First-principles data

At the r2SCAN+rVV10 level, the reaction Ru(tmm)(CO)3 → C7H5O3Ru* + H* (by C-H scission; Ru(tmm)(CO)3 = tricarbonyl(trimethylenemethane)ruthenium) at a full inhibitor layer of butanethiol (bound by BuSH → C4H9S* + ½ H2; 5.7 per nm²), less one molecule per cell, on bare ruthenium(0001) (1.57 nm² surface unit cell) (remark: an unconfirmed saddle) shows a net Bader charge of the reacting Ru atom at the TS of 0.21 e, a net Bader charge of the reacting C atom at the TS of -0.30 e and a net Bader charge of the reacting H atom at the TS of -0.01 e.